{"compound": "hexagonal WNbS₄", "space_group": "P-6m2, #187", "method": "DFT-LDA", "density of states within about 0.2 eV of the Fermi level [states/eV per atom]": 0.420}